1. monoclinic Ti2TaO6 (space group #12), (0 2 1) face: r²SCAN+U surface energy 1.08 J/m²
2. monoclinic RbTiTe2 (space group #12), (2 0 -1) face: r2SCAN surface energy 0.07 J/m²